DFT results

- triclinic Sr(HF)₂(HF₂)F (P1), gap: G0W0, wavelength: 150, thickness: 500: r2SCAN with independent particles and G0W0's gap, at 150 nm refractive index n at 150 nm (below the direct band gap) 1.38, Δn at 150 nm (for hν < direct Eg) 0.054